First-principles data

formula & symmetry & theory & result \\
\hline
AlN & F-43m & HSE06 & net magnetization 0.00 μB per atom \\
AlCa2CrO5 & Ima2 & HSE06 & computed band-gap energy 4.01 eV \\
Ca2O32Ta15 & R-3 & r2SCAN & square root of the Fermi-surface average of v_F² 0.81 10⁵ m/s; plasma energy along the a direction 0.60 eV; plasma energy along the b direction 0.60 eV; intraband plasma frequency for c-axis polarisation 0.55 eV \\
ErZn2 & Imma & r2SCAN & ΔE_f -0.46 eV per atom \\
Zr2BS & P63/mmc & r2SCAN & ΔE_f -1.38 eV per atom \\
(110) Al5Mn4Ru surface & P4/m & r2SCAN & work function φ 3.97 eV \\
STeW & P-3m1 & strained cells' levels (r2SCAN, without spin-orbit coupling) & CBM deformation potential E_def 2.0 eV \\
Ge6Mn6Tm & P6/mmm & r2SCAN & ΔE_f -0.30 eV per atom \\
Cu7Ge3 & C2/m & r2SCAN & mass density 8.62 g/cm³; decomposition energy (negative if stable) 87 meV per atom; cohesive energy 3.80 eV per atom; density of states at the Fermi level 0.29 per eV per atom \\
Ga2O7Si2 & C2/m & r2SCAN & computed band-gap energy 4.56 eV \\
HfMn & Fd-3m & r2SCAN & ΔE_f -0.13 eV per atom \\
CaO6Ta2 & Pnma & r2SCANh & net magnetization 0.00 μB per atom \\